HSE06 run on tetragonal (P42/nmc) Hf0.5Zr0.5O2 with Ba on 6.25% of the cation sites and Nb on 12.5% of the cation sites, stress-free, one quasi-random Hf13Zr13Nb4Ba2O64 cell (remark: the same calculation in r2SCAN+rVV10 missed its lab check; the tetragonal cell is distorted, and is tetragonal only on average; the cell is held, and may deform if free) finished: average clamped static dielectric constant = 27.5, ε_min^S (static, smallest principal value) = 17.8, middle eigenvalue of the static dielectric tensor at fixed strain = 25.1, largest principal static εr at constant strain = 39.6
LDA run on an uncharged 180° domain wall in an SnS-type monolayer of PbGeS2 (Ge and S above, Pb and S below), started on a row with an upper metal, two walls per 6 cells (remark: not checked against measurements; the wall may be at a saddle, and functionals differ widely) finished: DW energy EDW (negative if the striped state is preferred) = 42.97 meV/Å, polar displacement ratio u_max/u0 (peak between walls over uniform layer) = 1.13
RPBE//rev-vdW-DF2 run on Sc(Me-amd)Cp2 adsorbed on Al/Sc-terminated Al3Sc(111) precovered with 2.5 CH3CH(CH2)CH3 per nm², 2.03 nm² cell, Me-amd: N,N'-dimethylacetamidinate (remark: the same calculation in rev-vdW-DF2 missed its lab check on clean surfaces) finished: E_ads (negative if bound) = 0.71 eV, adsorption energy relative to that on the clean surface (positive = destabilized) = 0.58 eV
RPBE on r2SCAN geometries run on Mo3Al in Pm-3n, Ag migration by the vacancy mechanism, on Mo's site, paired with a vacancy of Mo (remark: the same calculation in r2SCAN missed its lab check; an upper bound) finished: diffusion activation energy at constant vacancy concentration = 2.17 eV
RPBE on rescaled rev-vdW-DF2 geometries run on N-terminated ε-TaN(10-11) with Zn in place of one N atom 2.4 Å below the surface (remark: the same calculation in rev-vdW-DF2 missed its lab check on pure metals) finished: replacement energy of N by Zn, with solid Zn as the Zn source and gaseous NH₃ minus 3/2 H₂ as the N reservoir = 5.95 eV, energy change on moving the impurity to this site from an equivalent site 4.8 Å below the surface = -0.88 eV
optB88-vdW//rev-vdW-DF2 run on C adatom on acetylacetonate-covered Mo(110) (2.3 ligands nm⁻²), 1.75 nm² cell, acac: acetylacetonate (remark: the same calculation in rev-vdW-DF2 missed its lab check on clean surfaces; the layer has a lower arrangement that the search missed) finished: ΔE_form (ref. CH₄(g) and H₂(g)) = 0.79 eV
rev-vdW-DF2 run on bare Al(111), ordered monolayer of the phosphonic acid C10H6F17O3P (R-PO(OH)2 → RPO3* + H2, R = 1H,1H,2H,2H-perfluorodecyl), 2.42 molecules per nm², 1 per cell finished: N_gauche in the tails = 0 per cell, average number of molecule–surface bonds = 3 per molecule, average adsorbate–substrate bond length d(O–Al) = 1.86 Å
PBEsol (partly with r2SCAN force constants) + T-matrix and Boltzmann transport run on diamond-cubic germanium, B interstitial (Bᵢ), q = -1, without phonon-carrier scattering (remark: the same calculation in r2SCAN missed its lab check on dopants that give free carriers; rough, as its electronic state depends on the k-points; the host's gap nearly or wholly closes in this functional; sensitive to a small gap between the defect's levels) finished: lattice thermal conductivity κL (300 K, 1e17 defects/cm³) = 49.8 W/m-K, κ_lat(300 K) at a defect concentration of 1×10¹⁸ cm⁻³ = 48.9 W/m-K, phononic thermal conductivity at 300 K with 1 × 10¹⁹ defects per cubic centimetre = 42.6 W/m-K, lattice thermal conductivity at 300 K for a defect concentration of 1 × 10²⁰ cm⁻³ = 25.4 W/m-K, κL at 300 K with 1 × 10²¹ defects/cm³ = 9.60 W/m-K
r2SCAN run on amorphous indium-gallium oxide (1:5 In:Ga), O atom (bonded to 2 In and 2 Ga; 3.28 Å from the defect) at interstitial H (charge +1; as a hydroxyl; nearest metals Ga at 2.2 Å, Ga at 2.5 Å, In at 2.6 Å, Ga at 2.8 Å and Ga at 3.0 Å) (remark: not checked against measurements; a learned potential made the glass; without the cell's charged background, about 0.2 eV higher per unit of positive charge; with the core hole its sign may differ) finished: initial-state O 1s binding energy relative to the average for oxygen in the defect-free film = 0.17 eV, change in the atom's initial-state O 1s binding energy on introducing the defect = 0.36 eV
HSE06 run on wurtzite aluminium nitride in P6₃mc, Zr–S defect pair (Zr_Al–S_N), charge +1, spin 1/2, about Cs symmetry, nucleus: S with 3 Al at 2.20 Å and 1 Zr at 2.44 Å, part of the defect, 2.44 Å from the atom with the most spin (remark: the isotropic part lacks core polarization) finished: isotropic ³³S hyperfine constant = -10.6 MHz, ³³S anisotropic hf interaction constant b (A_parallel = a_iso + 2b) = -0.84 MHz
transition-state theory on rev-vdW-DF2//r2SCAN+rVV10 run on bare α-Al₂O₃ surface with (0001) orientation, reaction SiCl3* → SiCl2* + Cl* (further dissociation; following Si2Cl6 → SiCl3* + SiCl3*; the grafted Si is bonded to one O of the surface; SiCl3 = trichlorosilyl), 1.37 nm² supercell (remark: not checked against measurements) finished: log₁₀ of the first-order rate constant for crossing the barrier from the start of the path, in s⁻¹, at 100 °C = 11.4, log₁₀ of the first-order rate constant for crossing the barrier from the start of the path, in s⁻¹, at 200 °C = 11.7, log₁₀ of the first-order rate constant for crossing the barrier from the start of the path, in s⁻¹, at 300 °C = 11.9, log₁₀ of the first-order rate constant for crossing the barrier from the start of the path, in s⁻¹, at 400 °C = 12.0
r2SCAN run on orthorhombic disilicon dinitride oxide in Cmc2₁, Si2N2O-type (a > b > c), shear in the [110] direction on the (001) plane, remaining stresses relaxed to zero (remark: not checked against measurements) finished: critical engineering shear strain at the stress peak = 28 %
HSE06 ΔSCF on r2SCAN geometries run on α-quartz germanium oxide, Y–F defect pair (Y_Ge–F_O), charge -2, atom: Y with 4 O at 2.11 to 3.01 Å and 1 F at 2.23 Å, part of the defect (remark: such values missed their lab check, which had only other elements) finished: Y 3d core-level binding energy shift relative to substitutional Y on the Ge site in charge state -1 = -0.35 eV
RPBE//rev-vdW-DF2 run on an adlayer of CH3 on Al/Cu-terminated θ-CuAl2(101), 1.41 nm² cell (remark: not checked against measurements; at best metastable in rev-vdW-DF2) finished: integral adsorption energy per adsorbate at 8.5 nm⁻² (negative if bound) = -1.35 eV, integral adsorption energy per adsorbate at 9.9 nm⁻² (negative if bound) = -1.19 eV
r2SCAN+rVV10//rev-vdW-DF2 run on reaction SiHCl3* → SiHCl2* + Cl* on Si-terminated PtSi(011) (axes b < a < c) precovered with 3.8 CH2CHCH2 per nm², supercell area of 1.58 nm² (remark: the same calculation in rev-vdW-DF2 missed its lab check on clean surfaces' barriers; the barrier may be too high, as the path starts above the reactants' lowest state; the layer rearranges into a higher form than its reference, and a lower one may exist; DFT didn't follow the whole path) finished: reaction barrier measured from the adsorbed reactant = 1.73 eV, reverse activation energy relative to the separately adsorbed products = 2.55 eV, ETS − E(gas-phase reactant) = 1.26 eV
r2SCAN run on In-Ga-Zn oxide (amorphous, 3:2:1 metal atomic ratio), O atom (bonded to 2 In and 2 Ga; 3.03 Å from the defect) at an O vacancy holding two H (charge +2; as one H on metal and a hydroxyl; the missing O was bonded to 1 In, 1 Ga and 1 Zn; nearest metals Zn at 1.9 Å, Ga at 1.9 Å, In at 2.3 Å, Ga at 3.3 Å and In at 3.7 Å) (remark: not checked against measurements; a learned potential made the glass; without the cell's charged background, about 0.2 eV higher per unit of positive charge; with the core hole its sign may differ) finished: initial-state O 1s binding energy relative to the average for oxygen in the defect-free film = 0.53 eV, change in the atom's initial-state O 1s binding energy on introducing the defect = 0.15 eV